DFT-HSE06 predicts that orthorhombic CdPdPt2O6 in Cmmm has a calculated band gap Eg of 2.02 eV. r2SCAN+U gives CrSbO4 in Cmmm a calculated band gap Eg of 1.63 eV. DFT-HSE06 predicts that orthorhombic AcSbO2Se in Cmcm has a calculated band gap Eg of 3.09 eV. DFT-r2SCAN predicts that rhombohedral Sc4Ru2PdZn in R-3m has a calculated band gap Eg of 0.00 eV. DFT-HSE06 gives monoclinic CoO(SO4) in C2/c a calculated band gap Eg of 0.83 eV. DFT-r2SCAN predicts that trigonal TlNO2 in P3121 has a calculated band gap Eg of 1.86 eV. DFT-r2SCAN gives hexagonal GdIr3B2 in P6/mmm a calculated band gap Eg of 0.00 eV. DFT-r2SCAN gives tetragonal Sc5MgCo4 in P4/mmm a calculated band gap Eg of 0.00 eV. DFT-r2SCAN gives rhombohedral Pt2Sn5 in R-3m a calculated band gap Eg of 0.00 eV. DFT-HSE06 predicts that rhombohedral K7BaY2B15O30 in R32 has a calculated band gap Eg of 6.18 eV. DFT-HSE06 gives hexagonal LuCuSn in P63mc a calculated band gap Eg of 0.00 eV. DFT-r2SCAN gives orthorhombic Ag2MgTeS4 in Imma a calculated band gap Eg of 0.00 eV. DFT-HSE06 gives TbSeBr in Pmmn (remark: 4f levels left out) a calculated band gap Eg of 3.18 eV. DFT-r2SCAN predicts that tetragonal Ba2Au3AlSn4 in P-4m2 has a calculated band gap Eg of 0.00 eV. DFT-r2SCAN gives Cr2Sb3 in C2/m a calculated band gap Eg of 0.00 eV. DFT-HSE06 gives CuIn2S4 in Fd-3m a calculated band gap Eg of 0.00 eV. DFT-HSE06 gives DyCd2SbO6 in R3 (remark: 4f levels left out) a calculated band gap Eg of 3.46 eV. DFT-HSE06 predicts that 6H-Ba3FeRu2O9 has a calculated band gap Eg of 0.00 eV. DFT-r2SCAN gives monoclinic MnCo3P4 in Pm a calculated band gap Eg of 0.00 eV. DFT-HSE06 gives monoclinic VO2F in Cc a calculated band gap Eg of 3.18 eV. DFT-HSE06 predicts that trigonal EuMg2OsH8 in P-3m1 has a calculated band gap Eg of 2.11 eV. DFT-HSE06 gives Mn(BF4)F in C2/c a calculated band gap Eg of 6.09 eV. DFT-HSE06 predicts that monoclinic Na3Rh2VSe6 in C2/m has a calculated band gap Eg of 1.55 eV. r2SCAN+rVV10 predicts that monoclinic Hg2RhV2S6 in C2/m has a calculated band gap Eg of 0.00 eV. DFT-HSE06 gives cubic Cs2NaZrCl6 in Fm-3m a calculated band gap Eg of 1.46 eV. DFT-HSE06 gives rhombohedral Mn2Ti3Sn(PO4)6 in R3 a calculated band gap Eg of 1.58 eV. DFT-r2SCAN predicts that hexagonal HfNiGa in P-62m has a calculated band gap Eg of 0.00 eV. DFT-r2SCAN predicts that tetragonal ordered Hf0.5Zr0.5Ga3 in P4/mmm has a calculated band gap Eg of 0.00 eV. DFT-HSE06 predicts that orthorhombic Cs2MnPo2 in Ibam has a calculated band gap Eg of 2.38 eV. DFT-r2SCAN predicts that RhTeS2 in R-3m has a calculated band gap Eg of 0.00 eV. DFT-HSE06 gives orthorhombic Y2SeS2 in Immm a calculated band gap Eg of 2.68 eV. DFT-HSE06 predicts that monoclinic C13H15NOS2 in P21 has a calculated band gap Eg of 3.85 eV.